First-principles data

r²SCAN predicts that a $\mathrm{Y_{Al}}$-$\mathrm{O_{i}}$ pair in alpha-aluminium oxide (R$\bar{3}$c) (most stable geometry for each charge state) (remark: the supercell may bias an open shell's anisotropy; not checked against measurements) has a strain derivative of the defect formation energy, dE_f/dε, for biaxial tension in the (001) plane, q = +2, E$_{F}$ at the VBM of -574 meV/%, a rate of change of the formation energy with uniaxial-stress tensile strain along [100], q = +2, Fermi energy at the valence band edge, lowest value over orientations of -266 meV/% and an upper limit over orientations of the formation energy vs. tensile strain slope, uniaxial stress along [100], charge +2, Fermi energy at the valence band edge of -163 meV/%.
DD-PBE0 predicts that the O-site F dopant in a-InGaZnO$_{4}$ (270 K/ps quench) (O site, original bond lengths 1.88 Å (Ga), 2.08 Å (In), 2.28 Å (Zn), 2.36 Å (In)) (remark: a learned potential made the glass; not checked against measurements; one site in one model; includes a lasting rearrangement of the glass) has a Fermi level, counted upwards from the conduction band minimum, at which the ion takes two electrons and parts into a neutral O vacancy and a distant ion (charge +1) of -0.12 eV.
r²SCAN+rVV10 predicts that the etch step (*Si)2(*SiF)SiF + ClF(g) → (*Si)2SiF2 + *SiClF (ClF breaking the Si-Si dimer bond) on Si(100)-(2×1), with one F on each dimer atom (1.18 nm² cell) (remark: the molecule's second half may instead land elsewhere or escape) has an outward dipole moment of the cell with the products adsorbed, relative to the unreacted surface of 0.08 e Å.
r²SCAN + T-matrix and Boltzmann transport predicts that interstitial Li in C (Fd-3m) (neutral, 1 unpaired electron, 1e20 defects/cm³, 300 K, relaxation-time approximation) (remark: this method missed its lab check; leaves out scattering by the defect's spin or reorientation) has a frequency below which phonons carry 50% of the heat of 7.3 THz and a phonon mean free path ℓ at which the normalised accumulated κ is 50% of 1300 nm.
RPBE//rev-vdW-DF2 predicts that SiH$_{3}$SiHSiH$_{3}$ on Ni/Si-terminated NiSi(111) with 1.7 preadsorbed CH$_{2}$CHCH$_{2}$ per nm² (surface cell area 1.16 nm²) (remark: the same calculation in rev-vdW-DF2 missed its lab check on clean surfaces) has an energy of formation from SiH$_{4}$(g) and H$_{2}$(g) of -0.17 eV and an adsorption energy penalty vs. the clean surface (positive = weaker binding) of 0.13 eV.
ωB97M-V//ωB97X-D3(BJ) gives the gas-phase dissociation CoCp(vtms)⁻ → Co(vtms) + Cp⁻ (vtms: vinyltrimethylsilane) (remark: not checked against measurements; a ground state's spin is unsure; spin-contaminated) an energy of dissociation at 0 K of 3.10 eV.
r²SCAN ΔSCF on r²SCAN+rVV10 geometries predicts that an N atom (bonded to 2 C and Hf; one of 2 alike) of intact adsorbed HfCp(NMe2)3 on bare GaAs(110) (coverage 0.74 per nm²) (remark: not checked against measurements) has a N 1s core-level shift (CLS) vs. N bonded to 2 C and Hf in gas-phase CpHf(NMe2)3, averaged over 3 such atoms of 0.27 eV, an initial-state term of the N 1s BE shift, ref. N bonded to 2 C and Hf in gaseous HfCp(NMe2)3 (average of 3 such atoms) of 1.44 eV and a ΔE$_{FS}$, final-state part of the N 1s CLS referenced to N bound to 2 C and Hf in gaseous CpHf(NMe2)3, mean of 3 such atoms of -1.17 eV.
HSE06 predicts that B-site vanadium in c-boron nitride (net magnetization 1 μB (q = +1), 2 μB (q = 0)) has a (0/1+) defect level above the top of the valence band of 1.91 eV and a (0/1+) defect level below the bottom of the conduction band of 3.88 eV.
r²SCAN-D4/SMD//B3LYP-D4 with no outer waters gives the aqueous conversion of [Bi(C2H4NO2)(OH)(H2O)3]⁺ (pentagonal pyramidal, singlet, ligand bound by 1 amine N and 1 carboxyl O) to [Bi(C2H4NO2)(OH)(H2O)]⁺ (seesaw, singlet, ligand bound by 1 amine N and 1 carboxyl O) (balanced by liquid water; ligand, in any protonation state: glycinate) (remark: not checked against measurements) a ΔG°(25 °C) of 2.8 kJ/mol.
PBE0-D3(BJ)/SMD//B3LYP-D4 with no outer waters gives the aqueous conversion of [La(C2H3O2)2(H2O)5]⁺ (distorted capped square antiprismatic, singlet, ligand bound by 4 carboxyl O) to [La(C2H3O2)2(H2O)7]⁺ (capped square antiprismatic, singlet, ligand bound by 2 carboxyl O) (balanced by liquid water; ligand, in any protonation state: acetate) (remark: not checked against measurements) a ΔG°(25 °C) of 12.9 kJ/mol.
ωB97M-V/SMD//B3LYP-D4 gives the fifth transition state in the aqueous cleavage of the Si-N bond of SiF3-NHSiH3 (a cluster model of silicon nitride) by F⁻ (6 further explicit waters, etchant at 1 mol/L, associative path; at this point: Si-N breaks) a WBI of the Si–N bond to the leaving group of 0.04, an intrinsic atomic orbital partial charge on the central silicon atom of 2.03 e and a partial charge on the leaving nitrogen from intrinsic atomic orbital analysis of -1.02 e.
harmonic transition-state theory on optB88-vdW//rev-vdW-DF2 gives the reaction ZrHCpCl2* + H* → ZrCpCl2* + H2* on Al-terminated D023-ZrAl3(110) (remark: the same calculation in rev-vdW-DF2 missed its lab check on barriers; a lower minimum lies just before the saddle) a log10 of the forward rate constant in site⁻¹ s⁻¹ at 200 °C and unit coverages of -2.1, a log10 of the forward rate constant in site⁻¹ s⁻¹ at 300 °C and unit coverages of 0.7 and a log10 of the forward rate constant in site⁻¹ s⁻¹ at 400 °C and unit coverages of 2.7.